DFT results

Ni2HfGa (Fm-3m) by r2SCAN → vibrational free energy (50 K) 26 meV/atom, vibrational free energy (100 K) 22 meV/atom, vibrational free energy (200 K) 0.0 meV/atom, vibrational free energy (298 K) -32 meV/atom, vibrational free energy (600 K) -176 meV/atom, vibrational free energy (1000 K) -426 meV/atom
monoclinic F1 Fe1 O3 Se1 (No. 14) by r2SCAN+U → vibrational free energy (50 K) 66 meV/atom, vibrational free energy (100 K) 64 meV/atom, vibrational free energy (200 K) 54 meV/atom, vibrational free energy (298 K) 37 meV/atom, vibrational free energy (600 K) -53 meV/atom, vibrational free energy (1000 K) -227 meV/atom